Formula  System  Functional  Remark  Result
substitutional Al on the Ge/Si site at the NiSi0.5Ge0.5(010)/Si0.5Ge0.5(001) interface  2D concentration of 1.62×10¹⁴ atoms per cm²  hybrid DFT (HSE06)  an idealized interface; the same calculation in r2SCAN failed its lab check  segregation energy from bulk Si0.5Ge0.5 -1.54 eV; segregation energy from bulk NiSi0.5Ge0.5 0.00 eV; impurity transfer energy from bulk Si0.5Ge0.5 to bulk NiSi0.5Ge0.5 -1.54 eV; n-type SBH modulation by the interfacial dopant, relative to the undoped contact 0.03 eV
substitutional Se on the Ge/Si site at the NiSi0.5Ge0.5(010)/Si0.5Ge0.5(001) interface  2D concentration of 0.81×10¹⁴ atoms per cm²  DFT (r2SCAN)  a nearly equal site gives another shift; an idealized interface; this method failed its lab check  segregation energy from bulk Si0.5Ge0.5 -1.29 eV; segregation energy from bulk NiSi0.5Ge0.5 -0.61 eV; n-type SBH modulation by the interfacial dopant, relative to the undoped contact -0.07 eV
boron replacing silicon at the interface between WSi2(110) and Si(111)  2D concentration of 0.49×10¹⁴ atoms per cm²  DFT (r2SCAN)  the contact is strongly strained; the reference site may not be converged; an idealized interface; this method failed its lab check  segregation energy from bulk Si -1.20 eV; segregation energy from bulk WSi2 -1.62 eV
germanium sitting on gallium or indium sites where the In0.25Ga0.75As layer meets the underlying GaAs(001)  2D concentration of 1.56×10¹⁴ atoms per cm²  DFT (r2SCAN)  -  segregation energy from bulk GaAs -0.04 eV; segregation energy from bulk In0.25Ga0.75As 0.04 eV; impurity transfer energy from bulk GaAs to bulk In0.25Ga0.75As -0.07 eV
Zr in place of Ti at the interface of C49-TiSi2(021) on Si(110)  0.6×10¹⁴ per cm²  DFT (r2SCAN)  the contact is strongly strained; an idealized interface; this method failed its lab check  segregation energy referenced to the C49-TiSi2 interior (negative favours the interface) -0.64 eV
substitutional Al on the Si site at the C54-TiSi2(010)/Si(001) interface  2D concentration of 1.35×10¹⁴ atoms per cm²  hybrid DFT (HSE06)  the contact is strongly strained; the reference site may not be converged; an idealized interface; the same calculation in r2SCAN failed its lab check  segregation energy from bulk Si -1.85 eV; impurity segregation energy at the interface with respect to bulk TiSi2 (C54) -0.93 eV; dopant transfer energy from bulk Si to bulk C54-TiSi2 -0.92 eV
Ga in place of Si at the interface of SiO2 on Si(111), abrupt model  1.95×10¹⁴ per cm²  hybrid DFT (HSE06)  a nearly equal site gives another shift; an idealized interface; this method failed its lab check  segregation energy from bulk Si -0.23 eV
F (interstitial) at the boundary between the Si0.5Ge0.5 layer and the underlying Si(001)  2D concentration of 1.69×10¹⁴ atoms per cm²  hybrid DFT (HSE06)  the alloy is an ordered stand-in  segregation energy from bulk Si -0.02 eV; segregation energy from bulk Si0.5Ge0.5 -0.09 eV; ΔE for impurity transfer (bulk Si → bulk Si0.5Ge0.5) 0.06 eV
indium replacing silicon at the interface between ZrSi(001) and Si(111)  2D concentration of 0.49×10¹⁴ atoms per cm²  DFT (r2SCAN)  the contact is strongly strained; an idealized interface; this method failed its lab check  segregation energy from bulk Si -0.95 eV; segregation energy from bulk ZrSi -1.61 eV
In-for-Si substitution at the C49-TiSi2(010)//Si(001) interface  2D concentration of 1.69×10¹⁴ atoms per cm²  hybrid DFT (HSE06)  a nearly equal site gives another shift; the contact is strongly strained; an idealized interface; the same calculation in r2SCAN failed its lab check  segregation energy from bulk Si -1.25 eV; segregation energy referenced to the C49-TiSi2 interior (negative favours the interface) -1.54 eV; ΔE_part = E(in C49-TiSi2) − E(in Si) 0.29 eV
interfacial bismuth impurity on silicon lattice sites, CoSi2(001) on Si(001), with half a monolayer of cobalt  2D concentration of 1.69×10¹⁴ atoms per cm²  DFT (r2SCAN)  the contact is strongly strained; the reference site may not be converged; an idealized interface; this method failed its lab check  segregation energy from bulk Si -1.05 eV; segregation energy from bulk CoSi2 -2.41 eV; ΔE for impurity transfer (bulk Si → bulk CoSi2) 1.36 eV
substitutional Ga on the Ge/Si site at the NiSi0.5Ge0.5(10-1)/Si0.5Ge0.5(111) interface  2D concentration of 1.88×10¹⁴ atoms per cm²  DFT (r2SCAN)  an idealized interface; this method failed its lab check  segregation energy from bulk Si0.5Ge0.5 -0.91 eV; segregation energy from bulk NiSi0.5Ge0.5 -0.22 eV; impurity transfer energy from bulk Si0.5Ge0.5 to bulk NiSi0.5Ge0.5 -0.69 eV; n-type SBH modulation by the interfacial dopant, relative to the undoped contact 0.12 eV
selenium replacing germanium at the interface between NiGe(010) and Ge(001)  2D concentration of 0.78×10¹⁴ atoms per cm²  DFT (r2SCAN)  the reference site may not be converged; an idealized interface; this method failed its lab check  segregation energy from bulk Ge -1.48 eV; segregation energy from bulk NiGe -0.60 eV
GeO2 on Ge(001) with C incorporated on Ge sites at the interface  2D concentration of 1.55×10¹⁴ atoms per cm²  DFT (r2SCAN)  an idealized interface; this method failed its lab check  segregation energy from bulk Ge -0.79 eV; electron potential energy step due to the dopant, GeO2 side minus Ge side 0.02 eV
arsenic replacing germanium at the interface between NiGe(212) and Ge(001)  2D concentration of 1.55×10¹⁴ atoms per cm²  DFT (r2SCAN)  the contact is strongly strained; the reference site may not be converged; an idealized interface; this method failed its lab check  segregation energy from bulk Ge -0.89 eV; segregation energy from bulk NiGe -0.25 eV; ΔE for impurity transfer (bulk Ge → bulk NiGe) -0.64 eV
S_As at the interface of Al(001) with As-terminated GaAs(001)  2D concentration of 1.56×10¹⁴ atoms per cm²  hybrid DFT (HSE06)  the reference site may not be converged; an idealized interface; the same calculation in r2SCAN failed its lab check on Si and Ge  segregation energy from bulk GaAs -1.01 eV